Simulation summary

Within r²SCAN+rVV10 shifted to the HSE06 gap, Cd₂SeTe (P4̄m2, tetragonal) is found to have a static refractive index n(0) of 2.60, a clamped-ion dielectric permittivity ε(∞) of 6.78, a n(589 nm) of 2.81, a Δn (long-wavelength limit) of 0.007, a refractive-index anisotropy at 589 nm of 0.043 and a photon energy at which the direct absorption coefficient reaches 1 μm⁻¹ of 1.40 eV.

Within r²SCAN shifted to the HSE06 gap, Sr11(CN2)2N6 (P42/mnm) is found to have a static refractive index n(0) of 2.28, a clamped-ion dielectric permittivity ε(∞) of 5.21, a n(589 nm) of 2.67, a Δn (long-wavelength limit) of 0.171, a refractive-index anisotropy at 589 nm of 0.283 and a photon energy at which the direct absorption coefficient reaches 1 μm⁻¹ of 1.83 eV.

Within r²SCAN shifted to the HSE06 gap, TlPaSiO5 (C2/c) is found to have a static refractive index n(0) of 1.95, a clamped-ion dielectric permittivity ε(∞) of 3.82, a n(589 nm) of 2.00, a Δn (long-wavelength limit) of 0.048, a refractive-index anisotropy at 589 nm of 0.050 and an Abbe number (νd) of 30.

Within r²SCAN shifted to the HSE06 gap, KNaTa2O6 (P4/mmm) is found to have a static refractive index n(0) of 2.08, a clamped-ion dielectric permittivity ε(∞) of 4.33, a n(589 nm) of 2.15, a Δn (long-wavelength limit) of 0.000, a refractive-index anisotropy at 589 nm of 0.000 and an Abbe number (νd) of 23.